Calculated properties

hydrolytic cleavage of the indium–phosphorus bond of the InP model compound InCl₂(H₂O)-PH₂ by H2O in an aqueous medium, hydrolysis in pure water, 3 additional explicit water molecules; ωB97M-V/SMD//B3LYP-D4 (remark: this method missed its lab check; includes the metal's uptake of water; the metal may hold too few waters); relative electronic energy of the pre-reactive complex (separated reactants set to zero) -44.9 kJ mol⁻¹; electronic energy of the first transition state relative to the separated reactants (H transfer) 42.9 kJ/mol; electronic energy of the intermediate relative to the separated reactants (with the bond whole and no new group other than water on the metal) -24.4 kJ/mol; electronic energy ΔE of the second TS (rupture of the In–P bond) measured from the separated reactants -13.3 kJ mol⁻¹; product complex (PC) electronic energy relative to infinitely separated reactants -14.3 kJ mol⁻¹
Si–N bond rupture upon NH₃ attack on the silicon nitride model compound Si(NH₂)₃-NHSiH₃ in aqueous media, 1 M etchant, 3 more waters treated explicitly, associative channel; ωB97M-V/SMD//B3LYP-D4 (remark: this method missed its lab check); relative electronic energy of the pre-reactive complex (separated reactants set to zero) -42.3 kJ mol⁻¹; electronic energy of transition state 1 (silicon–nitrogen bond formation) referenced to the infinitely separated reactants -11.8 kJ mol⁻¹; electronic energy of INT1 (adduct) relative to the isolated reactants -18.0 kJ mol⁻¹; electronic energy of TS2 (H transfer) relative to the separated reactants 34.9 kJ mol⁻¹; ΔE_elec of INT2 (adduct) vs. separated reactants 27.0 kJ mol⁻¹; electronic energy of TS3 (Si–N bond cleavage and H transfer) relative to separated reactants 35.4 kJ mol⁻¹
aqueous cleavage of the Si-O bond of Si(OH)2-O in the ring Si(OH)2O(SiH2O)2 (a cluster model of strained SiO2) by F⁻, 1 M etchant, 3 more waters treated explicitly, associative channel; ωB97M-V/SMD//B3LYP-D4 (remark: this method missed its lab check); relative electronic energy of the pre-reactive complex (separated reactants set to zero) -61.8 kJ mol⁻¹; electronic energy of transition state 1 (silicon–fluorine bond formation) referenced to the infinitely separated reactants -39.3 kJ mol⁻¹; adduct-intermediate electronic energy measured from the reactants at infinite separation -61.2 kJ mol⁻¹; electronic energy ΔE of the second TS (rupture of the Si–O bond) measured from the separated reactants -34.2 kJ mol⁻¹; product complex (PC) electronic energy relative to infinitely separated reactants -58.2 kJ mol⁻¹
Ge–Si oxidation by H₂O₂(aq) in SiGe modeled as the GeH(SiH₃)F-SiH₃ cluster, explicit solvation by 3 extra waters, 1 molar etchant, oxidation in more than one elementary step; ωB97M-V/SMD//B3LYP-D4 (remark: this method missed its lab check); relative electronic energy of the pre-reactive complex (separated reactants set to zero) -33.6 kJ mol⁻¹; electronic energy ΔE of transition state 1 (2 hydrogen transfers and Si–O bond formation) referenced to the free reactants 27.1 kJ mol⁻¹; electronic energy of the first intermediate relative to the separated reactants (with the bond whole) 24.4 kJ/mol; electronic energy of the second intermediate relative to the separated reactants (with the bond broken and nothing in its place) 14.8 kJ/mol; electronic energy of the third transition state relative to the separated reactants (Ge-O forms, O-O breaks and 2 H transfers) 44.0 kJ/mol; product complex (PC) electronic energy relative to infinitely separated reactants -484.8 kJ mol⁻¹
aqueous reaction between the F⁻ anion and Si(OH)₃-CH₂SiH₃ (a cluster analogue of SiC or SiCO) that breaks the Si–C linkage, no further explicit waters, etchant at 1 mol/L, associative path; ωB97M-V/SMD//B3LYP-D4 (remark: this method missed its lab check; with so few waters the separated reactants lie too high, so the etchant seems too reactive); relative electronic energy of the pre-reactive complex (separated reactants set to zero) -55.1 kJ mol⁻¹; electronic energy of transition state 1 (silicon–fluorine bond formation) referenced to the infinitely separated reactants -45.2 kJ mol⁻¹; adduct-intermediate electronic energy measured from the reactants at infinite separation -69.7 kJ mol⁻¹; relative electronic energy of transition state 2 (Si-C scission and H transfer, separated reactants as zero) 27.5 kJ mol⁻¹; product complex (PC) electronic energy relative to infinitely separated reactants -131.5 kJ mol⁻¹
HCl-induced splitting of InF₂(H₂O)-OIn(OH)₂(H₂O) (In₂O₃ model cluster) at its In–O bond under aqueous conditions, pathway with the new ligand coordinating to the metal first, 3 additional explicit waters, preformed etchant complex at 1 mol/L; ωB97M-V/SMD//B3LYP-D4 (remark: this method missed its lab check; includes the metal's uptake of water; the metal may hold too few waters; forms with a further bridge, which can be much lower, were left out); relative electronic energy of the pre-reactive complex (separated reactants set to zero) -193.3 kJ mol⁻¹; electronic energy of transition state 1 (indium–chlorine bond formation) referenced to the infinitely separated reactants -154.5 kJ mol⁻¹; electronic energy ΔE of the intact-bond intermediate with a new non-aqua ligand on the metal, measured from the isolated reactants -208.8 kJ mol⁻¹; electronic energy ΔE of the second TS (rupture of the In–O bond) measured from the separated reactants -155.7 kJ mol⁻¹; product complex (PC) electronic energy relative to infinitely separated reactants -154.5 kJ mol⁻¹
H₂SO₄-assisted hydrolysis of the Si–N bond in the silicon nitride cluster model SiF₃-N(SiH₃)₂ in aqueous solution, associative mechanism, 3 additional explicit waters, preformed etchant complex at 1 mol/L; ωB97M-V/SMD//B3LYP-D4 (remark: this method missed its lab check); relative electronic energy of the pre-reactive complex (separated reactants set to zero) -29.7 kJ mol⁻¹; TS1 electronic energy relative to infinitely separated reactants (Si-O bond forming, H transferring) -24.4 kJ mol⁻¹; electronic energy of INT1 (adduct) relative to the isolated reactants -35.5 kJ mol⁻¹; electronic energy of TS2 (H transfer) relative to the separated reactants -13.9 kJ mol⁻¹; ΔE_elec of INT2 (adduct) vs. separated reactants -46.4 kJ mol⁻¹; electronic energy at the third saddle point (forming Si···O bond) with the separated reactants taken as zero -24.9 kJ mol⁻¹
the aqueous cleavage of the Si-O bond of Si(OH)-O at a corner of the cube Si8O12, whose other corners bear H (a cluster model of SiO2) by OH⁻, 3 further explicit waters, etchant at 1 mol/L, associative path; ωB97M-V/SMD//B3LYP-D4 (remark: this method missed its lab check); relative electronic energy of the pre-reactive complex (separated reactants set to zero) -93.0 kJ mol⁻¹; TS1 electronic energy relative to infinitely separated reactants (Si-O bond forming, H transferring) -29.4 kJ mol⁻¹; adduct-intermediate electronic energy measured from the reactants at infinite separation -75.4 kJ mol⁻¹; electronic energy ΔE of the second TS (rupture of the Si–O bond) measured from the separated reactants -52.1 kJ mol⁻¹; product complex (PC) electronic energy relative to infinitely separated reactants -100.9 kJ mol⁻¹
cleavage of the Si–Cl bond by water, assisted by HF, in the SiH(SiH₃)₂–Cl cluster model of halogen-etched silicon in aqueous solution, 1 M etchant, 3 more waters treated explicitly, associative channel; ωB97M-V/SMD//B3LYP-D4 (remark: this method missed its lab check); relative electronic energy of the pre-reactive complex (separated reactants set to zero) -30.1 kJ mol⁻¹; adduct-intermediate electronic energy measured from the reactants at infinite separation -33.1 kJ mol⁻¹; electronic energy at the second saddle point (breaking Si···Cl bond, 3 transfers of H) with the separated reactants taken as zero -19.7 kJ mol⁻¹; product complex (PC) electronic energy relative to infinitely separated reactants -42.5 kJ mol⁻¹
rupture of the Si–N linkage of the Si(NH₂)₂-NH moiety in a ring-shaped silicon nitride model cluster, Si(NH₂)₂NH(SiH₂NH), by the HF₂⁻ ion in water, 1 M etchant, 3 more waters treated explicitly, associative channel; ωB97M-V/SMD//B3LYP-D4 (remark: this method missed its lab check); relative electronic energy of the pre-reactive complex (separated reactants set to zero) -38.7 kJ mol⁻¹; electronic energy of transition state 1 (silicon–fluorine bond formation) referenced to the infinitely separated reactants -21.7 kJ mol⁻¹; electronic energy of INT1 (adduct) relative to the isolated reactants -102.9 kJ mol⁻¹; ΔE_elec of INT2 (adduct) vs. separated reactants -117.5 kJ mol⁻¹; electronic energy ΔE of the second TS (rupture of the Si–N bond) measured from the separated reactants -117.6 kJ mol⁻¹; product complex (PC) electronic energy relative to infinitely separated reactants -195.5 kJ mol⁻¹
wet-etch step in which aqueous H₂F₃⁻ breaks the Ge-Si bond of the SiGe cluster model Ge(SiH₃)(OH)₂-SiH₃, adduct-free direct pathway, 1 M etchant, 3 added explicit waters; ωB97M-V/SMD//B3LYP-D4 (remark: this method missed its lab check); relative electronic energy of the pre-reactive complex (separated reactants set to zero) -49.3 kJ mol⁻¹; electronic energy of the first transition state relative to the separated reactants (Ge-F forms, Ge-Si breaks and H transfer) 71.4 kJ/mol; ΔEel(INT, bond cleaved, new group on the central atom) vs. separated reactants 70.9 kJ mol⁻¹; electronic energy of TS2 (2 H transfers) relative to the separated reactants 88.3 kJ mol⁻¹; product complex (PC) electronic energy relative to infinitely separated reactants -86.0 kJ mol⁻¹
wet-etch step in which aqueous HF₂⁻ breaks the Si-O bond of the SiO₂ cluster model Si(OH)F₂-OSiH₃, 1 M etchant, 3 more waters treated explicitly, associative channel; ωB97M-V/SMD//B3LYP-D4 (remark: this method missed its lab check); relative electronic energy of the pre-reactive complex (separated reactants set to zero) -42.4 kJ mol⁻¹; electronic energy of transition state 1 (silicon–fluorine bond formation) referenced to the infinitely separated reactants -41.5 kJ mol⁻¹; electronic energy of INT1 (adduct) relative to the isolated reactants -77.0 kJ mol⁻¹; electronic energy of the second transition state relative to the separated reactants (Si-F forms and H transfer) -46.0 kJ/mol; ΔE_elec of INT2 (adduct) vs. separated reactants -71.7 kJ mol⁻¹; E_elec(TS3, H transfer) − ΣE_elec(isolated reactants) -72.3 kJ mol⁻¹
reaction of the F⁻ anion with SiH₃–SnH₃ (model compound for SiGeSn) that cleaves the Si–Sn linkage in water, 1 M etchant, 3 more waters treated explicitly, associative channel; ωB97M-V/SMD//B3LYP-D4 (remark: this method missed its lab check); relative electronic energy of the pre-reactive complex (separated reactants set to zero) -20.3 kJ mol⁻¹; electronic energy of transition state 1 (silicon–fluorine bond formation) referenced to the infinitely separated reactants -4.5 kJ mol⁻¹; electronic energy of INT1 (adduct) relative to the isolated reactants -23.5 kJ mol⁻¹; electronic energy of the second intermediate (bond cleaved, new group on the central atom) relative to the separated reactants -30.3 kJ mol⁻¹; electronic energy of the third intermediate relative to the separated reactants (with the bond broken and a new group on the center) -39.5 kJ/mol; electronic energy of TS4 (H transfer) relative to the separated reactants 12.9 kJ mol⁻¹
aqueous cleavage of the As-O bond of As(OH)2-OAs(OH)2 (a cluster model of the native oxide of a III-V compound of As) by H3PO4, adduct-free direct pathway, 1 M etchant, 3 added explicit waters; ωB97M-V/SMD//B3LYP-D4 (remark: this method missed its lab check); relative electronic energy of the pre-reactive complex (separated reactants set to zero) -40.4 kJ mol⁻¹; electronic energy of the transition state relative to the separated reactants (As-O forms and As-O breaks) 7.6 kJ/mol; product complex (PC) electronic energy relative to infinitely separated reactants -48.9 kJ mol⁻¹
the aqueous cleavage of the Ge-Si bond of GeH2(SiH3)-SiH3 (a cluster model of SiGe) by H2F3⁻, 3 further explicit waters, etchant at 1 mol/L, direct path with no adduct; ωB97M-V/SMD//B3LYP-D4 (remark: this method missed its lab check); relative electronic energy of the pre-reactive complex (separated reactants set to zero) -20.7 kJ mol⁻¹; electronic energy of the transition state relative to the separated reactants (Ge-F forms, Ge-Si breaks and 2 H transfers) 118.9 kJ/mol; product complex (PC) electronic energy relative to infinitely separated reactants -29.0 kJ mol⁻¹
Si–Si bond scission by OH⁻ in water for the silicon model cluster SiH(SiH₃)(OH)–SiH₃, 1 M etchant, 3 more waters treated explicitly, associative channel; ωB97M-V/SMD//B3LYP-D4 (remark: this method missed its lab check); relative electronic energy of the pre-reactive complex (separated reactants set to zero) -76.2 kJ mol⁻¹; electronic energy of transition state 1 (silicon–oxygen bond formation) referenced to the infinitely separated reactants -39.6 kJ mol⁻¹; electronic energy of INT1 (adduct) relative to the isolated reactants -62.3 kJ mol⁻¹; ΔEel(TS2, Si–Si cleavage) vs. separated reactants -54.5 kJ mol⁻¹; electronic energy of the second intermediate (bond cleaved, new group on the central atom) relative to the separated reactants -77.8 kJ mol⁻¹; E_elec(TS3, H transfer) − ΣE_elec(isolated reactants) -63.2 kJ mol⁻¹